[PBEsol] Ca2PdAgP2 [P-6m2]: bulk modulus = 79 GPa